Sn2CGe in R3m by PET-OMat-S (machine-learned potential) => frequency of the lowest Γ-point optical mode (negative values denote imaginary frequencies) 62.09 1/cm
Pd8PI in P-4 by DFT (PBE) => frequency of the lowest Γ-point optical mode (negative values denote imaginary frequencies) 53.37 1/cm
LaYAl2O6 in P4/mmm, -1.6% uniaxial strain along [001] by DFT (PBEsol) => frequency of the lowest Γ-point optical mode (negative values denote imaginary frequencies) -145.0 1/cm
Mg2PdZn in P4/mmm, +1% uniaxial strain along [001] by DFT (PBEsol) => frequency of the lowest Γ-point optical mode (negative values denote imaginary frequencies) 98.00 1/cm
Mg2SeTe in R3m by r2SCAN meta-GGA => frequency of the lowest Γ-point optical mode (negative values denote imaginary frequencies) 50.18 1/cm
sodium yttrium tetrafluoride in R-3m, +1% uniaxial deformation along [0001] by DFT (PBE) (remark: doubtful) => frequency of the lowest Γ-point optical mode (negative values denote imaginary frequencies) 91.86 1/cm
BiGaS3 in R3c by DFT (PBEsol) => frequency of the lowest Γ-point optical mode (negative values denote imaginary frequencies) 51.83 1/cm
hcp gold, (11-20) in-plane biaxial strain of +1.6%, no out-of-plane cell relaxation by PBE+D3 => frequency of the lowest Γ-point optical mode (negative values denote imaginary frequencies) 21.60 1/cm
HfGe2NbO8 in C222 by MACE-MPA-0 (machine-learned potential) => frequency of the lowest Γ-point optical mode (negative values denote imaginary frequencies) 66.76 1/cm
Ga3AlN2P2 in Cmm2 by MACE-MPA-0 (machine-learned potential) => frequency of the lowest Γ-point optical mode (negative values denote imaginary frequencies) 109.8 1/cm
NbZrTi2Si4 in Pmmm by PET-MAD-S 1.6 (machine-learned potential) => frequency of the lowest Γ-point optical mode (negative values denote imaginary frequencies) -112.8 1/cm
Sr2MgWO6 in I4/m, +1% biaxial strain in the (001) plane by DFT (PBE) => frequency of the lowest Γ-point optical mode (negative values denote imaginary frequencies) -53.29 1/cm